Computed values

crystal; space group; case; functional; remark; result
Ge(111) terminated with 1 ML Cl (one per top Ge atom) and carrying an extra 4.8 Cl/nm²; -; reaction 1/2 Cl2(g) → Cl(surface), cell area 1.25 nm²; r2SCAN+rVV10; "this method missed its lab check on metals; a rebuilt layer, which a real surface needn't reach"; "mean ΔE_rxn from zero up to this coverage -1.02 eV; mean energy of reaction for raising the coverage from 3.2 per nm² to this value -1.50 eV"
(100)-oriented Si slab with a 2×1 reconstruction and every dimer atom singly terminated by Cl; -; one impact of a neutral 25 eV Xe atom, vertical incidence, aimed 0.1 Å from the highest Si, line passing 0.75 Å from an Cl at z = +1.9 Å and 0.10 Å from an Si at z = 0 (z up from the top), slab 0 K, depth below the host's top atom, negative above; r2SCAN molecular dynamics; one trajectory, not a mean; "total kinetic energy of the slab atoms after 63.2 fs 13.33 eV; total kinetic energy of the slab atoms after 81.3 fs 12.19 eV; total kinetic energy of the slab atoms after 201.2 fs 5.53 eV; total kinetic energy of the slab atoms after 363.2 fs 5.00 eV; total kinetic energy of the slab atoms after 459.2 fs 5.55 eV; total kinetic energy of the slab atoms after 579.2 fs 5.12 eV"
rearranged form of amorphous Al2O3 with OH, then modified (added HCl: 3.6 per nm²); -; recoil ejection of AlCl(OH2) from the surface, kick along the outward normal to the group AlCl(OH2) as a whole, which has 3 Al-O bonds to the surface and whose Al lies 1.47 Å below the highest atom, 1.11 nm² cell at 0 K; r2SCAN molecular dynamics; "not checked against measurements; may be off, as the trajectory didn't conserve energy well; a learned potential made the glass"; est. post-escape outward K.E. of AlCl(OH)2 (recoil energy 10.38 eV) 0.15 eV
second intermediate in the cleavage of the Sc–O bond of the Sc2O3 cluster model ScF2(H2O)-OSc(OH)2(H2O) by HF2⁻ in aqueous solution; -; "3 further explicit waters, etchant at 1 mol/L, a path on which the metal first binds the new group; at this point: with the bond whole and a new group other than water on the metal"; B3LYP-D4/C-PCM; -; length of the Sc–O bond to the leaving group 2.162 Å
oxygen vacancy near the a-ZrO2/a-Al2O3 interface; -; 0.0 Å from interface 1 in a-Al2O3, coordinated by 2 Al and 1 Zr, E_F at the a-ZrO2 VBM, chemical potential referenced to O2 molecules; r²SCAN; "one site in one model; not checked against measurements"; E_f (q = 0) 6.52 eV
surface reaction MoO2Br2_ads → MoO2Br_ads + Br_ads on Mo(321) with 7.2 × 10¹⁴ cm⁻² of preadsorbed CH3; -; A = 1.11 nm²; RPBE//rev-vdW-DF2; "the layer rearranges into a higher form than its reference, and a lower one may exist; the search may have missed a lower arrangement of the layer; further bonds break past the saddle"; "activation energy from the adsorbed reactant 0.66 eV; E_a,app (from the gas-phase reactant) -0.07 eV"
gaseous Ir(thd)(CO); -; name: carbonyl(2,2,6,6-tetramethyl-3,5-heptanedionato)iridium; binary-encounter-Bethe (BEB) theory on G0W0 levels//ωB97X-D3(BJ); not checked against measurements; "electron-impact ionization rate constant (Maxwellian EEDF, T_e = 2 eV) 1.8e-15 m³/s; electron-impact ionization rate constant (Maxwellian EEDF, T_e = 3 eV) 1.1e-14 m³/s; electron-impact ionization rate constant (Maxwellian EEDF, T_e = 5 eV) 6.4e-14 m³/s; electron-impact ionization rate constant (Maxwellian EEDF, T_e = 10 eV) 3.1e-13 m³/s"
product adduct of the vapor-phase abstraction step RhH(PF3)4 + NH2 → Rh(PF3)4 + NH3; -; calculated as a doublet; PBE0-D3(BJ)//ωB97X-D3(BJ); not checked against measurements; H_rel (298 K, separated reactants as zero) -167.1 kJ/mol
molybdenum segregated at the Ru(0001)∥N-terminated wz-AlN(000-1) coincidence interface; -; 0.76 nm² of interface per solute atom, surface cell ratio 4:3, relative rotation 30°, residual AlN strain 0.5% / 0.5%; r²SCAN; "this method missed its lab check; an idealized interface, with no sites tried inside the AlN"; "Rice-Wang change in work of separation per solute atom, solute on the Ru fracture surface (negative if embrittling) 0.35 eV; solute-induced change in work of separation, with the solute on the Ru side after fracture 0.07 J/m²"
clean Ir(111); -; ordered monolayer of the phosphonic acid C11H25O4P (R-PO(OH)2 → RPO3H* + ½ H2, R = 11-hydroxyundecyl), 1-molecule cell, 3.93 molecules/nm²; optB88-vdW on rev-vdW-DF2 geometries; "not checked against measurements; a thicker slab probably binds a little more strongly"; energy change per molecule on reaction of the gas with the uncoated surface (negative if energy is released) -2.72 eV
reaction Rh(hfac)(CO)2* → Rh(CO)2* + hfac* on Rh(211) precovered with 5.6 CH3 per nm²; -; 1.78 nm² cell, hfac: hexafluoroacetylacetonate; harmonic transition-state theory on RPBE//rev-vdW-DF2; "a lower path may have been missed; only an estimate, as no saddle converged; may be too fast, as any rise to the separated fragments isn't counted; DFT didn't follow the whole path; the reactant is unbound in this method, so this means little"; "log10 k_fwd (s⁻¹) at 200 °C 3.3; log10 k_fwd (s⁻¹) at 300 °C 4.8; log10 k_fwd (s⁻¹) at 400 °C 5.8"
rutile TiO2; P4_2/mnm; Mg substitutional on Ti next to a F substitutional on O, charge 0, spin 1/2, about C1 symmetry, nucleus: O with 3 Ti at 1.93 to 2.06 Å, 2.69 Å from the atom with the most spin, mean of 2 alike; HSE06; this charge is never the stable one; "isotropic part of the ¹⁷O hyperfine tensor -8.58 MHz; electron–nuclear dipolar coupling constant T for ¹⁷O (A∥ = A_iso + 2T) -6.41 MHz; oxygen-17 quadrupole coupling constant (QCC) 1.88 MHz; asymmetry parameter of the electric-field-gradient (EFG) tensor 0.88; spin density integrated over the atom's Voronoi cell 0.036 electrons; integrated s spin density inside the atomic PAW sphere 0.001 electrons"
an O vacancy with added S near the interface of amorphous SiO2 on amorphous InGaZnO4; -; 0.3 Å into the amorphous SiO2 from interface 1; HSE06; "one site in one model; the passivant doesn't stay bonded at the defect; its depth differs with its charge"; "net spin moment, q = +4 0.00 μ_B; closest-neighbor bond length of the S atom, to O, charge state +4 1.594 Å; Q(S) from IAO analysis, charge state +4 0.92 e"
layered hexagonal phase of AlN containing zinc at 16.7% and titanium at 16.7% of the cation sites, constrained to stay flat; -; on a wurtzite-phase (0001) template at +2% epitaxial strain, single quasirandom Al32Zn8Ti8N48 supercell; GGA-PBEsol; not checked against measurements; ΔE relative to the wurtzite film 169.0 meV per formula unit
hydroxylated (010) face of beta-Ga2O3 bearing 5.8 terminal and 5.8 bridging OH groups per square nanometer; -; "C atom (in C9H21O3Ti; bonded to H, O and 2 C; C-O 1.44 Å, C-C 1.51 to 1.52 Å; one of 2 alike) of the adsorbed product of the step O-H* + Ti(OiPr)4 → O-Ti(OiPr)3* + iPrOH, adsorption density 0.73 nm⁻²"; r2SCAN on r2SCAN+rVV10 geometries; the product may have lower forms; "Bader charge on C in the ground state 0.50 e; atoms-in-molecules (AIM) charge on C with the core vacancy present and its charge counted -0.58 e; extra electrons in the adsorbate's Bader volumes with the core hole relative to the ground state (overestimate of charge transfer) 0.16; max–min spread in initial-state C 1s chemical shifts among like atoms 0.28 eV"
cubic Y2O3; -; Si substitutional on Y, charge +2, spin 1/2, on the Y site with 6 O at a mean 2.28 Å, about C1 symmetry, nucleus: Si with 4 O at 1.68 to 1.69 Å, part of the defect, 2.97 Å from the atom with the most spin; r2SCAN on HSE06 geometries; -; spin density integrated over the atom's Voronoi cell -0.003 electrons
H-covered 4H-SiC(0001) with one adatom bound to each topmost Si; -; etch step (*C)3Si• + Cl2(g) → (*C)3SiCl + Cl(g) (the dangling bond taking Cl from Cl2), in-plane cell area of 0.98 nm²; HSE06-D3(BJ)//r2SCAN+rVV10 with a CCSD(T) cluster correction; "not checked against measurements; its electronic state is in doubt; on the hexagonally stacked one of this polytype's two terraces"; desorption energy E_des of the volatile product 0.07 eV
wurtzite AlN; P63mc; interstitial N next to interstitial N, charge -2, Cs symmetry, local vibrational mode: the highest of 2; r²SCAN; -; "ν_harm 1049 1/cm; harmonic vibrational wavenumber after double ¹⁴N → ¹⁵N substitution of the defect's two N atoms 1027 1/cm; ω_harm (¹⁴N → ¹⁵N at an N 1.52 Å from the defect N) 1041 1/cm"
cubic ZnS; F-43m; under (111)[11-2] shear, all other stress components relaxed; r²SCAN; -; lowest phonon frequency on a small supercell's q-grid at shear strain γ = 49% (zone-center acoustic modes omitted, negative for an unstable mode) 1.69 THz
amorphous indium zinc oxide (1:5 In:Zn) with one O replaced by F; -; at the oxygen site with four zinc nearest neighbours at 1.94, 1.94, 2.03 and 2.14 Å prior to defect formation; HISS; "a learned potential made the glass; not checked against measurements; one site in one model"; Fermi level, counted upwards from the conduction band minimum, at which the ion takes two electrons and parts into a neutral O vacancy and a distant ion (charge +1) 0.46 eV
reaction MoI4(g) + SiHCl3(g) → Mo(SiCl3)I3(g) + HI(g); -; -; transition-state theory with Eckart tunneling on ωB97M-V//ωB97X-D3(BJ) (ωB97X-V for some structures); not checked against measurements; "log10 of the per-collision reaction probability at 100 °C in the high-pressure limit -23.7; log10 of the per-collision reaction probability at 200 °C in the high-pressure limit -19.7; log10 of the per-collision reaction probability at 300 °C in the high-pressure limit -17.1; log10 of the per-collision reaction probability at 400 °C in the high-pressure limit -15.3"
rearranged fluorinated hex-La2O3(0001) with F, F-substituted at 5.0 O per nm² (2 F per O); -; cell area 1.20 nm²; HSE06//r2SCAN+rVV10; -; "E_HOMO of the slab's top half (vs. vacuum level) -7.74 eV; E_LUMO − E_vac for the upper half of the slab -1.05 eV"
Se vacancy with one Cl atom added, near the a-HfO2/ML-WSe2 interface; -; 1.6 Å from interface 1 in monolayer WSe2; r2SCAN+rVV10; "one site in one model; a metastable level in HSE06; the same calculation in HSE06 missed its lab check"; (+1/0) charge transition level above the VBM of monolayer WSe2 1.05 eV
monoclinic HfO2; P21/c; P on O's site, threefold O site, charge -1, P relaxed off the site; r²SCAN; -; "minimum principal value of the onsite force-constant tensor Φ_ii of the phosphorus atom 9.6 eV/Å²; intermediate principal on-site spring constant k_mid of phosphorus 12.4 eV/Å²; on-site force constant of P along the stiffest direction 32.2 eV/Å²"